{"compound": "Zn4Pt3RhLa2", "space_group": "No. 115", "method": "r²SCAN", "real permittivity ε′ at 633 nm": -3.6, "absorptive part ε2 of the complex permittivity for 633 nm light": 17}
{"compound": "Ga3Au4Ca2Ge", "space_group": "No. 115", "method": "r²SCAN", "NN Au–Ga separation [Å]": 2.50, "NN Au–Ge separation [Å]": 2.62, "NN Ca–Au separation [Å]": 3.33}
{"compound": "Ni2ScY", "space_group": "No. 225", "method": "r²SCAN", "C_abs/V of a small sphere in water (400–700 nm) [μm²/μm³]": 21, "C_abs/V of a small sphere in water (700–1350 nm) [μm²/μm³]": 8.7}
{"compound": "Ru2La5", "space_group": "No. 15", "method": "r²SCAN", "Drude plasma frequency [eV]": 1.95, "root-mean-square Fermi velocity [×10⁵ m/s]": 2.15, "λ × ρ0 [×10⁻¹⁶ Ω m²]": 30.2, "smallest intraband plasma frequency [eV]": 1.77, "maximum plasma frequency [eV]": 2.22, "ρ × λ (best axis) [×10⁻¹⁶ Ω m²]": 25.1}
{"compound": "Rh12Sr2Ge7", "space_group": "No. 174", "method": "r²SCAN", "Rh 4d orbital occupancy per atom": 8.4, "occupied Rh 4d band centre relative to EF [eV]": -2.55, "Ge 4s orbital occupancy per atom": 1.4, "occupied Ge 4s band centre relative to EF [eV]": -9.44, "Ge 4p orbital occupancy per atom": 2.7, "occupied Ge 4p band centre relative to EF [eV]": -3.90}
{"compound": "MnNb2Si3", "space_group": "No. 194", "method": "r²SCAN", "average Bader charge of Nb [e]": 0.87, "average Bader charge of Mn [e]": -0.26, "average Bader charge of Si [e]": -0.49}
{"compound": "CrPbO4", "space_group": "No. 14", "method": "r²SCAN", "electron effective mass m* [m0]": 1.10}
{"compound": "In3Sc5Y", "space_group": "No. 193", "method": "r²SCAN", "Y local moment [μ_B]": 0.27, "In local moment [μ_B]": -0.05}
{"compound": "Bi(TeO3)I", "space_group": "P21/c", "method": "r2SCAN+rVV10", "effective hole mass along a direction tilted 4° from the c axis [m0]": 1.1, "b-axis hole mass mh,b [m0]": 8.4, "mh at 4° to the (100) plane normal [m0]": 11}
{"compound": "Mo6ThRb8O24", "space_group": "No. 15", "method": "r²SCAN", "zz component of the Th electric-field-gradient tensor in its principal axis system [×10²¹ V/m²]": 34.8, "ηQ(Th)": 0.71, "magnitude of the Th quadrupole coupling constant [MHz]": 2615, "highest nuclear quadrupole resonance frequency of thorium [MHz]": 725}
{"compound": "Zn3Ni12V", "space_group": "No. 123", "method": "r²SCAN", "average Bader volume per V atom [Å^3]": 8.9, "average Bader volume per Ni atom [Å^3]": 11.3, "average Bader volume per Zn atom [Å^3]": 10.5}
{"compound": "Sn3Cu2La2", "space_group": "No. 63", "method": "r²SCAN", "Sn 5s orbital occupancy per atom": 1.4, "occupied Sn 5s band centre relative to EF [eV]": -7.75, "Sn 5p orbital occupancy per atom": 2.9, "occupied Sn 5p band centre relative to EF [eV]": -2.66}
{"compound": "In3ZnAu4Sr2", "space_group": "No. 115", "method": "r²SCAN", "Drude plasma frequency [eV]": 4.86, "root-mean-square Fermi velocity [×10⁵ m/s]": 6.86, "λ × ρ0 [×10⁻¹⁶ Ω m²]": 15.2, "smallest intraband plasma frequency [eV]": 4.15, "maximum plasma frequency [eV]": 5.18, "ρ × λ (best axis) [×10⁻¹⁶ Ω m²]": 12.9}
{"compound": "GaAu2LaGe", "space_group": "No. 129", "method": "r²SCAN", "shear modulus [GPa]": 39.6, "modulus of elasticity [GPa]": 105, "lateral contraction ratio ν": 0.33, "ρ [g/cm3]": 10.8, "hydrostatic bulk modulus [GPa]": 102, "elastic anisotropy index Aᵁ": 0.63}
{"compound": "AlMg3Ba", "space_group": "No. 11", "method": "r²SCAN", "second-order elastic constant C46 [GPa]": -2.0}
{"compound": "YbCuBi", "space_group": "P63/mmc", "method": "r²SCAN", "zz component of the Cu electric-field-gradient tensor in its principal axis system [×10²¹ V/m²]": 4.20, "ηQ(Cu)": 0.00, "magnitude of the Cu quadrupole coupling constant [MHz]": 22.3, "highest nuclear quadrupole resonance frequency of copper [MHz]": 11.2, "zz component of the Bi electric-field-gradient tensor in its principal axis system [×10²¹ V/m²]": -19.4, "ηQ(Bi)": 0.00}
{"compound": "VInO2", "space_group": "No. 12", "method": "r2SCAN+U", "largest magnetic moment from the spin density integrated over an atomic sphere [μ_B]": 1.51}
{"compound": "α-Co2P2O7", "space_group": "No. 14", "method": "r2SCAN+U", "second-order elastic constant C46 [GPa]": -17.3}
{"compound": "SnSrS2", "space_group": "No. 123", "method": "r2SCAN+rVV10", "calculated E_gap [eV]": 0.06}
{"compound": "Pu2Se3", "space_group": "No. 62", "method": "r2SCAN+rVV10", "V/N [Å³ per atom]": 25.6}
{"compound": "Sc5As4Te", "space_group": "No. 71", "method": "r²SCAN", "reflectance at a wavelength of 450 nm [%]": 40, "reflectance at a wavelength of 550 nm [%]": 40, "reflectance at a wavelength of 633 nm [%]": 38, "reflectance at a wavelength of 650 nm [%]": 37}
{"compound": "PtFe3", "space_group": "No. 63", "method": "r²SCAN", "Fe 3d orbital occupancy per atom": 6.7, "occupied Fe 3d band centre relative to EF [eV]": -2.92, "Pt 5d orbital occupancy per atom": 9.0, "occupied Pt 5d band centre relative to EF [eV]": -4.23}
{"compound": "PtPdEu", "space_group": "No. 74", "method": "r²SCAN", "N(EF) [per eV per atom]": 0.85}
{"compound": "CuInZrTeSe2", "space_group": "Cmcm", "method": "r2SCAN+rVV10", "V/N [Å³ per atom]": 24.9}